Calculated properties

Calculations on TiOTe (space group No. 198) with r²SCAN+U, of the electrons alone, at long wavelengths yield an optical refractive index of 4.307 and a double refraction of 0.000. With PBEsol, of the electrons alone, at long wavelengths, we obtain for sodium aluminate (space group No. 14) an optical refractive index of 1.635 and a double refraction of 0.026. Measurements on NaAlO2 (Pna21) find a refractive index of 1.566 (at 589 nm).